Simulation summary

Lu3Se2S2 in C2/m, (31-1) surface by r²SCAN+rVV10 -> surface energy 0.71 J/m2